Formula	Symmetry	Case	Functional	Result
rhombohedral BiFeO3	R3c, rhombohedral	under +1.8% shear between [0001] and [11-20]	vdW-DF-cx	calculated direct gap E_g,dir 0.883 eV
Cd4SSe2Te	P-4m2, tetragonal	-	r2SCAN	formation energy from the elements -0.70 eV atom⁻¹